Ti (P6/mmm), Sc substituting for Ti (11-fold site), 5.56% Sc by DFT (PBEsol) → density of states N(E) averaged over approximately EF ± 0.4 eV 1.152 states/eV per atom
beta-tin-type InSb by DFT-LDA → density of states N(E) averaged over approximately EF ± 0.2 eV 0.407 states/eV per atom, average vF 11.97 10⁵ m/s